Simulation summary

Formula; Symmetry; Case; Method; Remark; Result
CF2 adsorbed at the bare (110) facet of RuO2; -; associative (non-dissociative) adsorption at 0.85 nm⁻²; r2SCAN+rVV10; "the slab's magnetism is unchecked; the slab's magnetism is probably much exaggerated"; "distortion energy of the surface on adsorption 1.19 eV; adsorbate deformation energy 0.13 eV; interaction term of the adsorption energy, with adsorbate and surface in their deformed geometries -4.28 eV; adsorption energy contribution from nonlocal vdW correlation -0.25 eV; ΔE_ZPE on adsorption 0.11 eV; largest harmonic wavenumber of the adsorbed species 1079 1/cm"
alpha-cristobalite SiO2 (101) surface carrying 4.9 × 10¹⁴ single silanols/cm²; -; band of the symmetric Mo-Cl stretch of Cl bonded to Mo (one mode per cell) at the reacting site before the step O-MoCl4* + BEt3 → O-MoEtCl3* + BEt2Cl (earlier: MoCl5 binds at O-H and loses Cl as HCl), A_cell = 1.6 nm²; PBEsol; "such values missed their lab check in r2SCAN+rVV10; less sure, as it couples to atoms that were held"; harmonic frequency 403 1/cm
otherwise H-covered Ge(001)-2×1; -; reaction Ga(C2H5)3(g) → Ga(C2H5)2* + C2H5* (dissociative adsorption) at the two atoms of one dimer (bare Ge and bare Ge), 2.56 nm² cell; HSE06-D3(BJ)//r2SCAN+rVV10; r2SCAN+rVV10 missed its lab check on barriers; "E_a from the adsorbed state 0.59 eV; ΔE_TS with reactants at infinite separation as reference -0.53 eV; barrier for the reverse reaction 2.16 eV; ΔE‡_overall, largest rise from any state to a subsequent one 0.59 eV"
gas-phase ion-pair formation e⁻ + PdMe2(PMe3) → PdMe2⁻ + PMe3⁺ + e⁻; -; -; ωB97M-V//ωB97X-D3(BJ); not checked against measurements; 0 K thermochemical limit for the reaction 8.19 eV
the sublimation 1/2 Al2(C5H10N)2(Me)4(s) → AlC7H16N(g) (C5H10N has SMILES [NH-]C1CCCC1); -; molecular crystal, space group P41212, 4 formula units per primitive cell; rev-vdW-DF2; this method missed its lab check on differences between like compounds; ΔE_ZPE (gas minus crystal) -6.8 kJ/mol
reaction Ge(GeH3)(OH)2-GeH3 + HF2⁻ (Ge-Ge cleavage, aqueous, Ge cluster model); -; 4 additional explicit water molecules, 1 M etchant, associative mechanism; PBE0-D3(BJ)/SMD//B3LYP-D4; this method missed its lab check; "ΔG(separated reactants → reactant complex) at 25 °C 12.9 kJ/mol; ΔG of TS1 for Ge-F bond formation at 25 °C with respect to the separate reactants 62.7 kJ/mol; relative Gibbs energy of intermediate 1 (adduct, 25 °C, separated reactants = 0) 39.5 kJ/mol; free energy of the second transition state (Ge–Ge bond breaking with hydrogen transfer) with respect to the isolated reactants at 25 °C 107.1 kJ/mol; ΔG of the second intermediate vs. separated reactants (bond broken, new group bound to the center, 25 °C) 105.6 kJ/mol; free energy of the H-transfer transition state TS3 relative to the isolated reactants at 25 °C 113.0 kJ/mol"
Zn substituting for Si near the a-SiO2/a-InGaZnO4 interface; -; a-SiO2 side, 2.3 Å from interface 1, site with 4 O nearest neighbors; r2SCAN; "one site in one model; includes a wider rearrangement of the stack; involves a charge at which the stack's own anions bond to each other; not converged with the cell's size; the same calculation in HSE06 missed its lab check"; "effective Hubbard correlation energy U of the defect at charge 0 0.98 eV; effective Hubbard correlation energy U of the defect at charge -1 0.41 eV"
clean Cu2O(111) surface; -; ordered monolayer of the amine C4H11N (R-NH2 → RNH2*, R = butyl); optB88-vdW on rev-vdW-DF2 geometries; "not checked against measurements; a non-stoichiometric surface may be more stable; a small difference, which magnifies errors; at one density or more, not every molecule is bonded to the surface; at one density or more, includes a rearrangement of the surface"; reaction energy ΔE_r per molecule inserted into the monolayer (from 3.23 to 4.84 molecules/nm², negative if downhill) -0.9 eV
amorphous oxide with a metal composition of In:Ga:Zn = 5:1:6; -; "Zn atom (neighbours O at 1.90, 1.98 and 2.00 Å; nearest metal Zn at 2.80 Å; 1.89 Å from the defect) with the most spin in its sphere at an O vacancy with one H 2.7 Å away (charge 0; as H on metal; the missing O was bonded to 1 In and 3 Zn; the metals nearest to the vacant site are Zn at 1.9 Å, Zn at 2.0 Å, In at 2.2 Å, Zn at 2.2 Å and Zn at 3.1 Å)"; HSE06 on r2SCAN geometries; "not checked against measurements; a learned potential made the glass; it may ionize in a larger cell; the isotropic part lacks core polarization; this form is never the stable one in HSE06"; "⁶⁷Zn isotropic hyperfine parameter A_iso 273 MHz; principal value of A(⁶⁷Zn) with the smallest magnitude 263 MHz; principal ⁶⁷Zn HFCC (middle in magnitude) 265 MHz; largest-magnitude principal value of the ⁶⁷Zn hyperfine tensor 291 MHz"
indium monophosphide; -; Be incorporated on the In sublattice, charge -1, Td symmetry, atom: the defect's Be, with 4 P as neighbours; r2SCAN; -; "maximum eigenvalue of the atom's 3×3 on-site Hessian block (all other atoms frozen) 5.56 eV/Å²; middle eigenvalue of the on-site force-constant matrix with all other atoms held fixed 5.55 eV/Å²; smallest eigenvalue of the on-site force-constant matrix with all other atoms held fixed 5.55 eV/Å²"
acid hydrolysis of the Si–O bond in the SiO2 cluster model Si(OH)3-OSi(OH)2F by aqueous H3O⁺; -; 3 additional explicit water molecules, 1 M etchant, associative mechanism; r2SCAN-D4/SMD//B3LYP-D4; "this method missed its lab check; the change with temperature is unreliable; a structure keeps a stray imaginary mode; probably too high, as the hydronium must stay beside the bond"; "log₁₀(k_TST/s⁻¹) per bond (80 °C, [etchant] = 1 M) -1.0; log₁₀(k_TST/s⁻¹) per bond (160 °C, [etchant] = 1 M) -0.5"
α-aluminum(III) oxide; R-3c, rhombohedral; interstitial O next to Y incorporated on the Al sublattice, charge -1, spin 1/2, about C1 symmetry, nucleus: Y with 7 O at 2.09 to 2.30 Å, part of the defect, 3.87 Å from the atom with the most spin; HSE06; "this charge is never the stable one; the isotropic part lacks core polarization"; "smallest-magnitude principal value of the ⁸⁹Y hyperfine tensor -7.04 MHz; intermediate-magnitude principal component of A(⁸⁹Y) -7.39 MHz; largest-magnitude principal component of A(⁸⁹Y) -13.9 MHz"